Calculated properties

* HfPtSi2 (Pmn21): r2SCAN meta-GGA volume 15 Å³/atom
* DyNi2Si2 (I4/mmm): r2SCAN meta-GGA volume 15 Å³/atom
* As1 Mo3 P2 (No. 155): r2SCAN meta-GGA volume 15 Å³/atom
* Ge4 Pb1 Si3 Sn8 (No. 6): PET-OMat-S (machine-learned potential) volume 30 Å³/atom
* Fe9 Ge1 (No. 12): r2SCAN meta-GGA volume 12 Å³/atom
* Ag1 Li1 Sc4 Zn2 (No. 12): MACE-MPA-0 (machine-learned potential) volume 20 Å³/atom
* As1 B1 In2 P2 (No. 8): r2SCAN meta-GGA volume 21 Å³/atom
* NiAgCu2 (R3m): DFT (PBEsol) volume 13 Å³/atom